First-principles data

We ran DFT-HSE06 on arsenic incorporated on the nitrogen sublattice next to manganese incorporated on the gallium sublattice (As_N–Mn_Ga) in wurtzite gallium nitride (charge +1, spin 3/2, about Cs symmetry, nucleus: Ga with 4 N at 1.91 to 1.97 Å, 2.84 Å from the atom with the most spin, mean of 2 alike) and found that its quadrupole coupling eQVzz/h of ⁶⁹Ga is -15.5 MHz, its field-gradient asymmetry η is 0.89, its net spin on the atom (in its Voronoi cell) is 0.004 electrons, its net s spin on the atom (in its PAW sphere) is 0.002 electrons, its net p spin on the atom (in its PAW sphere) is 0.001 electrons and its net d spin on the atom (in its PAW sphere) is 0.002 electrons.